With PBEsol ΔSCF on r²SCAN+rVV10 geometries, we obtain for a surface W atom (bonded to 10 W, and to I of the adsorbate; level with the adsorbate-free surface's top heavy atom; one of 3 alike) beside reacted EtI (split into C2H5 (on W) and I (on W)) on clean W(110) (coverage = 0.88/nm2) (remark: its lab check passed, but had no case like this; other products may be lower) a core-level W 4f7/2 binding energy (from the Fermi level, calibrated to one measured line) of 31.19 eV and a core-level W 4f7/2 binding-energy shift (relative to the substrate's own line) of -0.20 eV.